First-principles data

compound & symmetry & system & functional & electron effective mass [electron masses] \\
\hline
Mg3 O8 Sn5 & Cmm2, orthorhombic & ultrathin sheet, 2-layer-thick film & HLE17 & 1.93 \\